With HSE06 ΔSCF on r²SCAN geometries, we obtain for the metal atom (of those within 4 Å) whose 1s level changes most at interstitial H (charge +1) in amorphous 2:1:2 indium-gallium-zinc oxide (remark: not checked against measurements; a learned potential made the glass; some sites include a lasting rearrangement of the glass) a 1σ of the In 3d CLS (N = 6 sites with In as that atom) of 0.19 eV.
With r²SCAN ΔSCF, we obtain for the nearest metal to an H on metal at an O vacancy holding two H (charge +2) in amorphous InGaZnO₄ (remark: not checked against measurements; a learned potential made the glass; some sites aren't minima in HSE06) a 1σ of the In 3d CLS (N = 4 sites with In as that atom) of 0.25 eV.
Calculations on the nearest metal to an H on metal at an O vacancy holding one H (charge +1) in amorphous In-Zn oxide (In:Zn = 1:1) with LAK ΔSCF on r²SCAN geometries (remark: not checked against measurements; a learned potential made the glass; some sites include a lasting rearrangement of the glass) yield a 1σ of the In 3d CLS (N = 6 sites with In as that atom) of 0.28 eV and a 1σ of the Zn 2p CLS (N = 6 sites with Zn as that atom) of 0.12 eV.
With r²SCAN ΔSCF, we obtain for the metal atom (of those within 4 Å) whose 1s level changes most at interstitial H (charge +1) in amorphous 5:1:6 indium-gallium-zinc oxide (remark: not checked against measurements; a learned potential made the glass; some sites include a lasting rearrangement of the glass) a 1σ of the In 3d CLS (N = 8 sites with In as that atom) of 0.32 eV and a 1σ of the Zn 2p CLS (N = 8 sites with Zn as that atom) of 0.34 eV.
Calculations on a metal with a share of the trapped electrons at an O vacancy holding one H (charge -1; with two electrons trapped on metals) in amorphous 1:3:2 indium-gallium-zinc oxide with HSE06 ΔSCF on r²SCAN geometries (remark: not checked against measurements; a learned potential made the glass; some sites may ionize in a larger cell; some sites include a lasting rearrangement of the glass; most sites are probably less stable than at charge +1) yield a 1σ of the In 3d CLS (N = 10 sites with In as that atom) of 0.32 eV.
With r²SCAN ΔSCF, we obtain for the metal atom (of those within 4 Å) whose 1s level changes most at an O vacancy (charge +2) in amorphous In-Ga-Zn oxide (In:Ga:Zn = 1:1:4) (remark: not checked against measurements; a learned potential made the glass; some sites include a lasting rearrangement of the glass) a 1σ of the In 3d CLS (N = 4 sites with In as that atom) of 0.10 eV and a 1σ of the Zn 2p CLS (N = 11 sites with Zn as that atom) of 0.34 eV.
Calculations on a metal with a share of the trapped electrons at an O vacancy holding one H (charge -1; with two electrons trapped on metals) in amorphous 4:2:3 indium-gallium-zinc oxide with r²SCAN ΔSCF (remark: not checked against measurements; a learned potential made the glass; most sites may ionize in a larger cell; some sites include a lasting rearrangement of the glass; most sites are probably less stable than at charge +1) yield a 1σ of the In 3d CLS (N = 18 sites with In as that atom) of 0.29 eV.
Calculations on the nearest metal to an H on metal at an O vacancy holding one H (charge -1; with two electrons trapped on metals) in amorphous 4:1:1 indium-gallium-zinc oxide with LAK ΔSCF on r²SCAN geometries (remark: not checked against measurements; a learned potential made the glass; most sites may ionize in a larger cell; some sites include a lasting rearrangement of the glass; most sites are probably less stable than at charge +1) yield a 1σ of the In 3d CLS (N = 4 sites with In as that atom) of 0.22 eV.
Calculations on the nearest metal to an H on metal at an O vacancy holding one H (charge -1; with two electrons trapped on metals) in amorphous In-Ga-Zn oxide (In:Ga:Zn = 10:1:1) with HSE06 ΔSCF on r²SCAN geometries (remark: not checked against measurements; a learned potential made the glass; most sites may ionize in a larger cell; some sites include a lasting rearrangement of the glass; most sites are probably less stable than at charge +1) yield a 1σ of the In 3d CLS (N = 7 sites with In as that atom) of 0.14 eV.
Calculations on the nearest metal to an H on metal at an O vacancy holding one H (charge -1; with two electrons trapped on metals) in amorphous 3:2:1 indium-gallium-zinc oxide with LAK ΔSCF on r²SCAN geometries (remark: not checked against measurements; a learned potential made the glass; most sites may ionize in a larger cell; some sites include a lasting rearrangement of the glass; most sites are probably less stable than at charge +1) yield a 1σ of the In 3d CLS (N = 4 sites with In as that atom) of 0.38 eV.
Calculations on a metal with a share of the trapped electrons at an O vacancy holding one H (charge -1; with two electrons trapped on metals) in amorphous In-Ga-Zn oxide (In:Ga:Zn = 1:1:2) with HSE06 ΔSCF on r²SCAN geometries (remark: not checked against measurements; a learned potential made the glass; most sites may ionize in a larger cell; most sites include a lasting rearrangement of the glass; most sites are probably less stable than at charge +1) yield a 1σ of the In 3d CLS (N = 14 sites with In as that atom) of 0.29 eV.
With r²SCAN ΔSCF, we obtain for the metal atom (of those within 4 Å) whose 1s level changes most at an O vacancy (charge +2) in a-InZnO (In:Zn = 2:1) (remark: not checked against measurements; a learned potential made the glass; some sites include a lasting rearrangement of the glass) a 1σ of the In 3d CLS (N = 5 sites with In as that atom) of 0.11 eV.